DFT results

- W₂CSi (Imm2, orthorhombic): LDA calculated band-gap energy 0.00 eV
- wurtzite MgTe (P6₃mc, hexagonal), (0001) plane strained biaxially by +3%, remaining dimensions unchanged: HSE06 calculated band-gap energy 2.92 eV [expt.: unstrained MgTe (β, wurtzite, P63mc): band gap = 3.49 eV (direct)]
- AlMn₂Mo (Fm-3m, cubic): PBEsol+SOC (remark: doubtful) mean density of states in a window of roughly ±0.2 eV centred on EF 1.477 states/eV per atom, maximum local spin moment 2.522 μB, largest orbital moment magnitude on any atom 0.027 μB
- Zr2Sn (I4/mcm): PBEsol bulk resistivity at room temperature 27.4 uOhm cm